DFT results

formula & space group & theory & remark & net magnetic moment μ [μ_B/atom] \\
\hline
CaGe$_3$Se$_6$ & No. 146 & r2SCAN meta-GGA & - & 0.00 \\
Co$_2$Ga$_3$ & No. 164 & r2SCAN meta-GGA & the magnetic order is undecided & 0.26 \\
SiPSe & No. 4 & r2SCAN+rVV10 & - & 0.00 \\
CsNb$_3$Sb$_5$ & No. 191 & r2SCAN+rVV10 & - & 0.00 \\